Compound  Case  Theory  Remark  Transition-state energy relative to the adsorbed reactant [eV]  Ea,app (from the gas-phase reactant) [eV]
the reaction Al(N(CH3)2)2(acac)* → Al(N(CH3)2)(acac)* + N(CH3)2* on Al/Ni-terminated NiAl(110)  acac: acetylacetonate  rev-vdW-DF2  this method missed its lab check  0.30  -1.77